Computed values

- sillimanite (Al₂SiO₅), n-type carriers: r2SCAN with spin–orbit coupling S (300 K, doping 1e+18 cm⁻³) -385 μV K⁻¹, S (300 K, doping 1e+19 cm⁻³) -196 μV K⁻¹, S (300 K, doping 1e+20 cm⁻³) -60 μV K⁻¹